Computed values

Within binary-encounter-Bethe (BEB) theory on G0W0 levels//ωB97X-D3(BJ), gaseous NiCl2(tmeda) (name: dichloro(tetramethylethylenediamine)nickel) (remark: not checked against measurements) is found to have an electron-impact ionization rate coefficient (Maxwellian electrons, kT = 2 eV) of 7.9e-16 m³/s, an electron-impact ionization rate coefficient (Maxwellian electrons, kT = 3 eV) of 6.3e-15 m³/s, an electron-impact ionization rate coefficient (Maxwellian electrons, kT = 5 eV) of 4e-14 m³/s and an electron-impact ionization rate coefficient (Maxwellian electrons, kT = 10 eV) of 2.1e-13 m³/s.
gaseous CH2 (name: methylene) was studied in binary-encounter-Bethe (BEB) theory on G0W0 levels//ωB97X-D3(BJ) (remark: not checked against measurements), where its electron-impact ionization rate coefficient (Maxwellian electrons, kT = 2 eV) equals 7.1e-17 m³/s, its electron-impact ionization rate coefficient (Maxwellian electrons, kT = 3 eV) equals 5.9e-16 m³/s, its electron-impact ionization rate coefficient (Maxwellian electrons, kT = 5 eV) equals 3.9e-15 m³/s and its electron-impact ionization rate coefficient (Maxwellian electrons, kT = 10 eV) equals 2e-14 m³/s.
gaseous VCl4 (name: vanadium tetrachloride) was studied in binary-encounter-Bethe (BEB) theory on G0W0 levels//ωB97X-D3(BJ) (remark: not checked against measurements), where its electron-impact ionization rate coefficient (Maxwellian electrons, kT = 2 eV) equals 2.6e-16 m³/s, its electron-impact ionization rate coefficient (Maxwellian electrons, kT = 3 eV) equals 2.7e-15 m³/s, its electron-impact ionization rate coefficient (Maxwellian electrons, kT = 5 eV) equals 2e-14 m³/s and its electron-impact ionization rate coefficient (Maxwellian electrons, kT = 10 eV) equals 1.1e-13 m³/s.
Within binary-encounter-Bethe (BEB) theory on G0W0 levels//ωB97X-D3(BJ), gaseous TaF2(NH2) (name: amidodifluorotantalum) (remark: not checked against measurements) is found to have an electron-impact ionization rate coefficient (Maxwellian electrons, kT = 2 eV) of 1.2e-15 m³/s, an electron-impact ionization rate coefficient (Maxwellian electrons, kT = 3 eV) of 5.2e-15 m³/s, an electron-impact ionization rate coefficient (Maxwellian electrons, kT = 5 eV) of 2.1e-14 m³/s and an electron-impact ionization rate coefficient (Maxwellian electrons, kT = 10 eV) of 8.3e-14 m³/s.
Within binary-encounter-Bethe (BEB) theory on G0W0 levels//ωB97X-D3(BJ), gaseous W(CO)3 (name: tricarbonyltungsten) (remark: not checked against measurements) is found to have an electron-impact ionization rate coefficient (Maxwellian electrons, kT = 2 eV) of 1.1e-15 m³/s, an electron-impact ionization rate coefficient (Maxwellian electrons, kT = 3 eV) of 6e-15 m³/s, an electron-impact ionization rate coefficient (Maxwellian electrons, kT = 5 eV) of 2.9e-14 m³/s and an electron-impact ionization rate coefficient (Maxwellian electrons, kT = 10 eV) of 1.2e-13 m³/s.
Within binary-encounter-Bethe (BEB) theory on G0W0 levels//ωB97X-D3(BJ), gaseous Ga(NEt2) (name: (diethylamido)gallium) (remark: not checked against measurements) is found to have an electron-impact ionization rate coefficient (Maxwellian electrons, kT = 2 eV) of 8.4e-16 m³/s, an electron-impact ionization rate coefficient (Maxwellian electrons, kT = 3 eV) of 5.2e-15 m³/s, an electron-impact ionization rate coefficient (Maxwellian electrons, kT = 5 eV) of 2.8e-14 m³/s and an electron-impact ionization rate coefficient (Maxwellian electrons, kT = 10 eV) of 1.3e-13 m³/s.
Within binary-encounter-Bethe (BEB) theory on G0W0 levels//ωB97X-D3(BJ), gaseous CClI2 (name: chlorodiiodomethyl radical) (remark: not checked against measurements) is found to have an electron-impact ionization rate coefficient (Maxwellian electrons, kT = 2 eV) of 8.2e-16 m³/s, an electron-impact ionization rate coefficient (Maxwellian electrons, kT = 3 eV) of 5.7e-15 m³/s, an electron-impact ionization rate coefficient (Maxwellian electrons, kT = 5 eV) of 3.2e-14 m³/s and an electron-impact ionization rate coefficient (Maxwellian electrons, kT = 10 eV) of 1.4e-13 m³/s.
Within binary-encounter-Bethe (BEB) theory on G0W0 levels//ωB97X-D3(BJ), gaseous Ir(allyl)(CO) (name: (allyl)(carbonyl)iridium) (remark: not checked against measurements) is found to have an electron-impact ionization rate coefficient (Maxwellian electrons, kT = 2 eV) of 1.4e-15 m³/s, an electron-impact ionization rate coefficient (Maxwellian electrons, kT = 3 eV) of 7.6e-15 m³/s, an electron-impact ionization rate coefficient (Maxwellian electrons, kT = 5 eV) of 3.7e-14 m³/s and an electron-impact ionization rate coefficient (Maxwellian electrons, kT = 10 eV) of 1.6e-13 m³/s.
gaseous PCl5 (name: phosphorus pentachloride) was studied in binary-encounter-Bethe (BEB) theory on G0W0 levels//ωB97X-D3(BJ) (remark: not checked against measurements), where its electron-impact ionization rate coefficient (Maxwellian electrons, kT = 2 eV) equals 3.4e-16 m³/s, its electron-impact ionization rate coefficient (Maxwellian electrons, kT = 3 eV) equals 3.4e-15 m³/s, its electron-impact ionization rate coefficient (Maxwellian electrons, kT = 5 eV) equals 2.5e-14 m³/s and its electron-impact ionization rate coefficient (Maxwellian electrons, kT = 10 eV) equals 1.4e-13 m³/s.
Within binary-encounter-Bethe (BEB) theory on G0W0 levels//ωB97X-D3(BJ), gaseous RhCp(C2Me2)(CO) (name: (2-butyne)(carbonyl)(cyclopentadienyl)rhodium) (remark: not checked against measurements) is found to have an electron-impact ionization rate coefficient (Maxwellian electrons, kT = 2 eV) of 1.8e-15 m³/s, an electron-impact ionization rate coefficient (Maxwellian electrons, kT = 3 eV) of 1.1e-14 m³/s, an electron-impact ionization rate coefficient (Maxwellian electrons, kT = 5 eV) of 5.5e-14 m³/s and an electron-impact ionization rate coefficient (Maxwellian electrons, kT = 10 eV) of 2.5e-13 m³/s.
gaseous Ga(OEt) (name: ethoxogallium) was studied in binary-encounter-Bethe (BEB) theory on G0W0 levels//ωB97X-D3(BJ) (remark: not checked against measurements), where its electron-impact ionization rate coefficient (Maxwellian electrons, kT = 2 eV) equals 3.3e-16 m³/s, its electron-impact ionization rate coefficient (Maxwellian electrons, kT = 3 eV) equals 2.5e-15 m³/s, its electron-impact ionization rate coefficient (Maxwellian electrons, kT = 5 eV) equals 1.5e-14 m³/s and its electron-impact ionization rate coefficient (Maxwellian electrons, kT = 10 eV) equals 7.7e-14 m³/s.
gaseous PCl2(NCO) (name: dichloro(isocyanato)phosphine) was studied in binary-encounter-Bethe (BEB) theory on G0W0 levels//ωB97X-D3(BJ) (remark: not checked against measurements), where its electron-impact ionization rate coefficient (Maxwellian electrons, kT = 2 eV) equals 2.4e-16 m³/s, its electron-impact ionization rate coefficient (Maxwellian electrons, kT = 3 eV) equals 2.3e-15 m³/s, its electron-impact ionization rate coefficient (Maxwellian electrons, kT = 5 eV) equals 1.6e-14 m³/s and its electron-impact ionization rate coefficient (Maxwellian electrons, kT = 10 eV) equals 9.2e-14 m³/s.
Within binary-encounter-Bethe (BEB) theory on Hartree-Fock orbitals with an ωB97M-V threshold, gaseous TiF2Cl (name: chlorodifluorotitanium) (remark: not checked against measurements) is found to have an electron-impact ionization rate coefficient (Maxwellian electrons, kT = 2 eV) of 8.8e-17 m³/s, an electron-impact ionization rate coefficient (Maxwellian electrons, kT = 3 eV) of 8.8e-16 m³/s, an electron-impact ionization rate coefficient (Maxwellian electrons, kT = 5 eV) of 7e-15 m³/s and an electron-impact ionization rate coefficient (Maxwellian electrons, kT = 10 eV) of 4.3e-14 m³/s.
Within binary-encounter-Bethe (BEB) theory on Hartree-Fock orbitals with an ωB97M-V threshold, gaseous SeMe(OSiMe3) (name: methyl(trimethylsiloxo)selenium) (remark: not checked against measurements) is found to have an electron-impact ionization rate coefficient (Maxwellian electrons, kT = 2 eV) of 6.5e-16 m³/s, an electron-impact ionization rate coefficient (Maxwellian electrons, kT = 3 eV) of 4.4e-15 m³/s, an electron-impact ionization rate coefficient (Maxwellian electrons, kT = 5 eV) of 2.7e-14 m³/s and an electron-impact ionization rate coefficient (Maxwellian electrons, kT = 10 eV) of 1.4e-13 m³/s.
Within binary-encounter-Bethe (BEB) theory on G0W0 levels//ωB97X-D3(BJ), gaseous Ir(NMe2)3 (name: tris(dimethylamido)iridium) (remark: not checked against measurements) is found to have an electron-impact ionization rate coefficient (Maxwellian electrons, kT = 2 eV) of 2.8e-15 m³/s, an electron-impact ionization rate coefficient (Maxwellian electrons, kT = 3 eV) of 1.4e-14 m³/s, an electron-impact ionization rate coefficient (Maxwellian electrons, kT = 5 eV) of 6.8e-14 m³/s and an electron-impact ionization rate coefficient (Maxwellian electrons, kT = 10 eV) of 2.9e-13 m³/s.
gaseous V(O)H (name: hydridooxovanadium) was studied in binary-encounter-Bethe (BEB) theory on G0W0 levels//ωB97X-D3(BJ) (remark: not checked against measurements), where its electron-impact ionization rate coefficient (Maxwellian electrons, kT = 2 eV) equals 2.7e-16 m³/s, its electron-impact ionization rate coefficient (Maxwellian electrons, kT = 3 eV) equals 1.9e-15 m³/s, its electron-impact ionization rate coefficient (Maxwellian electrons, kT = 5 eV) equals 1.1e-14 m³/s and its electron-impact ionization rate coefficient (Maxwellian electrons, kT = 10 eV) equals 4.9e-14 m³/s.